Computed values

gas-phase dissociative ionization e⁻ + AlCl2(Me-amd) → AlCl2 + Me-amd⁺ (rearranged) + 2 e⁻, Me-amd: N,N'-dimethylacetamidinato
functional: B2GP-PLYP-D3(BJ)//ωB97X-D3(BJ)
remark: not checked against measurements
reaction threshold energy from thermochemistry at 0 K: 13.53 eV

the gas-phase dissociative electron attachment e⁻ + IrF2(NH2) → IrF(NH2) + F⁻
functional: ωB97M-V//ωB97X-D3(BJ)
remark: not checked against measurements; a ground state's spin is unsure
reaction threshold energy from thermochemistry at 0 K: 0.42 eV